{"compound": "undercoordinated C atom with three Si neighbours near the interface of 4H-SiC/SiO₂ on the polar faces of the 4H-SiC", "system": "0.8 Å into the 4H-SiC from interface 2, the C face, (000-1), of 4H-SiC against SiO2, total charge +1, reaction: C-F → bare C + F in a nearby bond", "method": "HSE06 + transition-state theory with a kT/h prefactor", "remark": "one path at one site in one model; a doubtful saddle; an unconfirmed saddle; not checked against measurements", "lg kr at 125 °C, kr in s⁻¹": 6.0, "lg kr at 400 °C, kr in s⁻¹": 9.0}